RPBE gives Ta diffusion along the Σ9 (114)[1-10] symmetric tilt grain boundary in bcc Mo (remark: the same calculation in r2SCAN missed its lab check) an activation energy for migration of the Ta–vacancy pair on Mo sites along [1-10] of 2.01 eV, an activation energy for migration of the Ta–vacancy pair on Mo sites along [22-1] of 2.06 eV and an energy barrier for Ta interstitial or interstitialcy migration along [22-1] of 2.09 eV.